Q: What does r2SCAN+rVV10 give for a Ta atom (in C10H30N5Ta; bonded to 5 N, and to O of the surface) of reacted Ta(NMe2)5 (split into C8H24N4Ta (on Hf and O) and C2H6N (on Hf)) on clean m-HfO₂(001) (coverage 0.95 per nm²) (remark: the surface is metastable, as it has a lower form; includes a rearrangement of the slab; other products may be lower)?
A: The smallest bonded Ta–N distance is 1.98 angstrom, the longest Ta–N bond is 2.70 angstrom, the Ta–O(surf) bond length is 2.04 angstrom and the vertical position with respect to the top non-H surface atom prior to adsorption is 2.1 angstrom.

Q: What does r2SCAN+rVV10 give for a surface Ta atom (bonded to 5 N, and to O of the adsorbate; 0.6 Å below the adsorbate-free surface's top heavy atom) beside intact adsorbed SiMe3(OMe) on clean cubic TaN(100) in a distorted geometry (coverage 0.65 per nm²) (remark: the thin slab distorts; the surface is metastable, as it has a lower form; at best metastable, as a reacted form is lower)?
A: The smallest bonded Ta–N distance is 2.17 angstrom, the longest Ta–N bond is 2.28 angstrom and the d(Ta–O_ads) is 2.32 angstrom.